Simulation summary

amorphous Ga-Zn oxide (Ga:Zn = 1:1), O atom (neighbours Ga at 1.82 Å (which has 4 O), Zn at 1.89 Å (3 O), Ga at 1.89 Å (4 O); 2.89 Å from the defect) at an O vacancy (charge +2; the missing O was bonded to 2 Ga and 2 Zn; nearest metals Ga at 1.9 Å, Zn at 2.2 Å, Zn at 2.3 Å, Ga at 3.3 Å and Zn at 3.6 Å), 1 eV broadening, energy scale calibrated to ZnO's measured peak / r2SCAN with a full core hole (remark: such values missed their lab check; a learned potential made the glass; includes a lasting rearrangement of the glass) / O K-edge onset energy (σ = 0.25 Mb) 532.41 eV / O K-edge absorption centroid position in the 528–548 eV window 538.82 eV / position of the 1st of 3 absorption peaks at the O K edge 533.5 eV / energy of the 2nd of 3 peaks in the O K-edge XANES 535.3 eV / energy position of peak 3 of 3 in the O K-edge absorption spectrum 537.0 eV
Zn on Hf's site near the interface of amorphous HfO2 on amorphous InGa3Zn2O8, 0.1 Å into the amorphous InGa3Zn2O8 from interface 1, at a site bonded to 6 O / HISS (remark: one site in one model; includes a wider rearrangement of the stack; involves a charge at which the stack's own anions bond to each other; not converged with the cell's size; the same calculation in HSE06 missed its lab check) / effective correlation energy U for defect charge q = +1 1.60 eV / effective correlation energy U for defect charge q = 0 -0.11 eV